Calculated properties

According to HSE, an O vacancy holding one H (charge 0; as H on metal; the missing O was bonded to 1 Ga and 2 Zn; nearest metals Ga at 1.8 Å, Zn at 1.9 Å, Zn at 2.1 Å, Zn at 2.8 Å and Zn at 3.8 Å) in a-InGaZnO₄ (low density, 5.24 g/cc) (remark: not checked against measurements; a learned potential made the glass; it may ionize in a larger cell) has an energy measured from the midpoint of the two neighbouring charge states' energies (never thermodynamically stable if positive) of 0.79 eV.

At the HSE level, an O vacancy (charge +1; the missing O was bonded to 2 In and 2 Zn; nearest metals Zn at 1.8 Å, Zn at 2.3 Å, In at 2.4 Å, In at 2.6 Å and Zn at 2.8 Å) in amorphous In-Zn-O with In:Zn = 1:3 (remark: not checked against measurements; a learned potential made the glass; it may ionize in a larger cell) shows an energy measured from the midpoint of the two neighbouring charge states' energies (never thermodynamically stable if positive) of 0.12 eV.

At the HSE level, an O vacancy holding two H (charge +1; as two H on metals; the missing O was bonded to 2 In and 1 Ga; nearest metals Ga at 1.7 Å, In at 2.1 Å, Zn at 3.1 Å, In at 3.3 Å and Zn at 3.3 Å) in amorphous phase of In-Ga-Zn-O with 5:1:6 cation stoichiometry (remark: not checked against measurements; a learned potential made the glass; the structure isn't a minimum in HSE06) shows an energy measured from the midpoint of the two neighbouring charge states' energies (never thermodynamically stable if positive) of 1.75 eV.

At the HSE level, an O vacancy (charge +1; the missing O was bonded to 1 In and 2 Ga; nearest metals Ga at 1.7 Å, In at 1.9 Å, Ga at 2.3 Å, In at 2.7 Å and Ga at 3.5 Å) in amorphous In-Ga-O with In:Ga = 1:2 (remark: not checked against measurements; a learned potential made the glass) shows an energy measured from the midpoint of the two neighbouring charge states' energies (never thermodynamically stable if positive) of 0.82 eV.

According to HSE, an O vacancy holding one H (charge 0; as H on metal; the missing O was bonded to 4 In; nearest metals In at 2.0 Å, In at 2.2 Å, In at 2.2 Å, In at 2.7 Å and Zn at 3.6 Å) in amorphous In-Zn oxide (In:Zn = 2:1) (remark: not checked against measurements; a learned potential made the glass; it may ionize in a larger cell) has an energy measured from the midpoint of the two neighbouring charge states' energies (never thermodynamically stable if positive) of 0.96 eV.

According to HSE, an O vacancy (charge +1; the missing O was bonded to 2 Ga and 1 Zn; nearest metals Zn at 1.8 Å, Ga at 1.8 Å, Ga at 2.3 Å, Zn at 3.5 Å and In at 3.6 Å) in amorphous phase of In-Ga-Zn-O with 1:4:1 cation stoichiometry (remark: not checked against measurements; a learned potential made the glass) has an energy measured from the midpoint of the two neighbouring charge states' energies (never thermodynamically stable if positive) of 0.63 eV.

At the HSE level, an O vacancy (charge +1; the missing O was bonded to 1 Ga and 3 Zn; nearest metals Ga at 1.8 Å, Zn at 1.9 Å, Zn at 2.3 Å, Zn at 2.7 Å and Zn at 3.0 Å) in amorphous In-Ga-Zn oxide (In:Ga:Zn = 1:3:6) (remark: not checked against measurements; a learned potential made the glass) shows an energy measured from the midpoint of the two neighbouring charge states' energies (never thermodynamically stable if positive) of 0.91 eV.

At the HSE level, an O vacancy holding one H (charge 0; as H on metal; the missing O was bonded to 1 Ga and 3 Zn; nearest metals Zn at 1.7 Å, Zn at 2.0 Å, Ga at 2.2 Å, Zn at 2.7 Å and Ga at 3.3 Å) in amorphous Ga-Zn-O with Ga:Zn = 1:1 (remark: not checked against measurements; a learned potential made the glass) shows an energy measured from the midpoint of the two neighbouring charge states' energies (never thermodynamically stable if positive) of 0.89 eV.

At the HSE level, an O vacancy (charge +1; the missing O was bonded to 3 Ga; nearest metals Ga at 1.8 Å, Ga at 1.8 Å, Ga at 2.8 Å, Ga at 3.1 Å and Ga at 3.6 Å) in Ga₂O₃ (amorphous) (remark: not checked against measurements; a learned potential made the glass) shows an energy measured from the midpoint of the two neighbouring charge states' energies (never thermodynamically stable if positive) of 0.88 eV.

According to HSE, an O vacancy (charge +1; the missing O was bonded to 1 In and 2 Zn; nearest metals Zn at 2.0 Å, Zn at 2.3 Å, In at 2.3 Å, Ga at 3.3 Å and Ga at 3.5 Å) in amorphous phase of In-Ga-Zn-O with 1:1:2 cation stoichiometry (remark: not checked against measurements; a learned potential made the glass; it may ionize in a larger cell) has an energy measured from the midpoint of the two neighbouring charge states' energies (never thermodynamically stable if positive) of 0.91 eV.

At the HSE level, an O vacancy holding one H (charge 0; as H on metal; the missing O was bonded to 1 In, 2 Ga and 1 Zn; nearest metals Ga at 1.7 Å, In at 1.8 Å, Ga at 2.1 Å, Zn at 2.6 Å and Zn at 3.6 Å) in amorphous phase of In-Ga-Zn-O with 1:2:1 cation stoichiometry (remark: not checked against measurements; a learned potential made the glass) shows an energy measured from the midpoint of the two neighbouring charge states' energies (never thermodynamically stable if positive) of 0.62 eV.

At the HSE level, an O vacancy (charge +1; the missing O was bonded to 2 In, 1 Ga and 1 Zn; nearest metals Ga at 1.8 Å, Zn at 1.9 Å, In at 2.7 Å, In at 2.8 Å and Zn at 3.3 Å) in amorphous phase of In-Ga-Zn-O with 2:1:2 cation stoichiometry (remark: not checked against measurements; a learned potential made the glass) shows an energy measured from the midpoint of the two neighbouring charge states' energies (never thermodynamically stable if positive) of 0.65 eV.

At the HSE level, an O vacancy (charge +1; the missing O was bonded to 4 In; nearest metals In at 1.9 Å, In at 2.1 Å, In at 2.3 Å, In at 2.5 Å and Ga at 3.4 Å) in amorphous In-Ga oxide (In:Ga = 2:1) (remark: not checked against measurements; a learned potential made the glass; it may ionize in a larger cell) shows an energy measured from the midpoint of the two neighbouring charge states' energies (never thermodynamically stable if positive) of 0.78 eV.

According to HSE, an O vacancy (charge +1; the missing O was bonded to 2 Ga and 1 Zn; nearest metals Zn at 1.9 Å, Ga at 2.1 Å, Ga at 2.3 Å, Ga at 3.5 Å and Zn at 3.8 Å) in amorphous Ga-Zn-O with Ga:Zn = 2:1 (remark: not checked against measurements; a learned potential made the glass) has an energy measured from the midpoint of the two neighbouring charge states' energies (never thermodynamically stable if positive) of 1.98 eV.

According to HSE, an O vacancy holding one H (charge 0; as H on metal; the missing O was bonded to 3 Ga; nearest metals Ga at 1.7 Å, Ga at 1.9 Å, Ga at 2.2 Å, In at 3.1 Å and Ga at 3.4 Å) in amorphous In-Ga-O with In:Ga = 1:5 (remark: not checked against measurements; a learned potential made the glass) has an energy measured from the midpoint of the two neighbouring charge states' energies (never thermodynamically stable if positive) of 0.88 eV.

At the HSE level, an O vacancy (charge +1; the missing O was bonded to 2 In and 1 Ga; nearest metals Ga at 1.7 Å, In at 1.9 Å, In at 2.7 Å, Ga at 3.1 Å and Ga at 3.3 Å) in amorphous In-Ga-O with In:Ga = 1:1 (remark: not checked against measurements; a learned potential made the glass) shows an energy measured from the midpoint of the two neighbouring charge states' energies (never thermodynamically stable if positive) of 1.18 eV.